DFT results

r2SCAN on r2SCAN+rVV10 geometries predicts that a surface Pt atom (bonded to 2 H and 9 Pt; 0.1 Å above the adsorbate-free surface's top heavy atom; one of 2 alike) beside reacted Si2H6 (split into 2 × SiH (on Pt) and 4 × H (on Pt)) on Pt(111) (clean surface) (coverage = 0.94/nm2) (remark: other products may be lower) has a Bader charge of Pt (ground state) of -0.01 e, a Bader charge of Pt (with the core hole, counting its charge) of 0.06 e and a range of the initial-state Pt 4f7/2 shifts over the like atoms (highest less lowest) of 0.15 eV.
r²SCAN predicts that Pt incorporated on the Ta sublattice in trigonal tantalum heminitride (Ta2N) in P-31m, trigonal has a Bader charge of Pt of -0.99 e, a magnetic moment of Pt of 0 μB, a relaxation volume of 2.4 Å³, a shortest Pt-N distance of 2.34 Å and a shortest Pt-Ta distance of 2.62 Å.
r²SCAN predicts that Pt incorporated on the Hf sublattice in ordered Hf0.5Zr0.5O2 in Pc, monoclinic (polar orthorhombic phase, Hf and Zr in alternate (001) planes, charge -4, atom: Pt with 3 O at 2.03 to 2.40 Å, 1 Hf at 2.61 Å and 2 Zr at 2.73 to 2.89 Å, part of the defect) has a Bader charge of Pt (ground state) of 0.03 e.
r²SCAN gives platinum interstitial in hydrogenated silicon nitride glass (SiN:H), 20 at.% hydrogen (defect charge 0, ensemble average over cells) (remark: the glass is a bond-switching model) a Bader charge of Pt (at the start of migration) of -0.83 e, a net spin moment (at the start of migration) of 0.0 μB, a distance from Pt to its nearest atom (at the start of migration) of 1.69 Å and a strain energy of the glass (at the start of migration) of 3.35 eV.
r²SCAN predicts that an excess Pt atom in non-crystalline WSi2 (inserted into the largest voids, then relaxed, average over sites) (remark: a learned potential made the glass) has a Bader charge of Pt (at rest) of -1.56 e, a Bader volume of Pt (at rest) of 20.5 Å³, a magnetic moment of Pt (at rest) of 0 μB and a distance from Pt to its nearest atom (at rest) of 2.38 Å.
r²SCAN gives Pt incorporated on the Ni sublattice in orthorhombic dinickel silicide (Ni2Si) in Pnma, orthorhombic (lowest-energy inequivalent site) a Bader charge of Pt of -1.14 e, a magnetic moment of Pt of 0 μB, a relaxation volume of 6.4 Å³, a shortest Pt-Si distance of 2.41 Å and a shortest Pt-Ni distance of 2.60 Å.
r²SCAN predicts that migration of the Pt interstitial in orthorhombic iridium monosilicide (IrSi) in Pnma, orthorhombic (cell setting with b < a < c) has a Bader charge of Pt (at the transition state) of -1.12 e, a magnetic moment of Pt (at the transition state) of 0 μB, a relaxation volume (at the transition state) of 18.4 Å³, a shortest Pt-Si distance (at the transition state) of 2.24 Å and a shortest Pt-Ir distance (at the transition state) of 2.58 Å.
r²SCAN predicts that a Pt atom (bonded to 1 N at 1.96 Å, 7 Pt at 2.71 to 2.83 Å and 1 Hf at 3.50 Å; bonded to the added N; in the electrode's outer plane) at interstitial N (0.9 Å outside the electrode's outer plane) in a stack of amorphous HfO2 MIM capacitor with Pt(111) electrodes (remark: one small model of the interface; the stack has a lower, rebuilt form) has a Bader charge of Pt (ground state) of 0.18 e.
r²SCAN gives Pt on Ru's site in amorphous Ru50Zr50 (mean over sites) (remark: a learned potential made the glass) a Bader charge of Pt of -1.77 e, a Bader volume of Pt of 24.0 Å³, a magnetic moment of Pt of 0 μB and a distance from Pt to its nearest atom of 2.72 Å.